{"compound": "PdSnSe2", "system": "(11-20) film, about 8 Å thick (on the ordered crystal's own axes), with Fe for the outermost Sn", "method": "r2SCAN meta-GGA", "total magnetic moment per atom [μB/atom]": 0.36}
{"compound": "MgPtIn", "system": "(110) film, about 11 Å thick, with Cd for the outermost In", "method": "HISS+SOC", "WF [eV]": 3.88}